Simulation summary

| Crystal | Space group | Theory | Result |
|---|---|---|---|
| ZrMnCoRh | F4̄3m | r2SCAN meta-GGA | magnetic moment 1.3 μB/atom |
| LiTiIrPd | F4̄3m | r2SCAN meta-GGA | bulk modulus B_0 170 GPa |
| PdAlS2 | P21/m | r2SCAN meta-GGA | elastic shear modulus 29 GPa; Young's modulus E 77 GPa |
| MgMnVTe3 | Pmmn | r2SCAN meta-GGA | atomic volume 25 Å3/atom |